{"formula": "rhombohedral MnPtBr6", "sg": "R-3", "xc": "HISS", "ΘD (elastic) [K]": 190.8}